| formula | space group | case | theory | remark | WF [eV] |
|---|---|---|---|---|---|
| Ag2MgZn | Fm-3m | (110)-oriented surface, 4.5 Å thick layer | r²SCAN | - | 3.98 |
| CsF2 | - | (001)-oriented film, around 11 Å in thickness | HSE | - | 7.58 |
| Co4Ge6Sr | I-42m | (001)-oriented surface, 12.8 Å thick layer | r²SCAN | - | 4.09 |
| AsFe5 | Cmmm | (010)-oriented surface, 17.8 Å thick layer | HSE12s | doubtful | 4.40 |
| Hf3Zr2Se10 | - | V substituting for Zr in a sheet, 1 in 4 | WC | - | 5.59 |
| RuB2 (ruthenium diboride) | Pmmn | (100)-oriented surface, 5.7 Å thick layer | GGA-PBEsol | - | 5.14 |
| ZrReSe4 | - | Bi substituting for Re in a sheet, 1 in 6 | GGA-PBEsol | - | 5.29 |
| GePd4 | Cmmm | (100)-oriented surface, 8.0 Å thick layer | r²SCAN | - | 4.61 |
| YPt2In | - | (010) film, about 9 Å thick (on the ordered crystal's own axes), with Ga for the outermost In | HISS | - | 4.06 |
| NiRh | I41/amd | (100)-oriented surface, 7.2 Å thick layer | GGA-PBEsol | - | 5.17 |
| MgAuSb | - | (110) film, about 11 Å thick (on the ordered crystal's own axes) | TASK | - | 3.75 |
| CuPt2Zn | R-3m | (11-20)-oriented surface, 5.5 Å thick layer | HSE | - | 4.65 |
| BPd6Zn2 | Fm-3m | (111)-oriented surface, 13.7 Å thick layer | WC | doubtful | 4.69 |
| Ta2Pd | P4/nmm | (100) surface, 8.2 Å film | r²SCAN | - | 3.93 |
| HfB2 (hafnium diboride) | - | (10-11)-oriented film, around 15 Å in thickness | r²SCAN | - | 4.29 |
| Ge2La2Sc | - | (100)-oriented film, film thickness ~8 Å, plane indexed on the ordered lattice, Y replacing the outermost La atoms | GGA-PBEsol | - | 3.14 |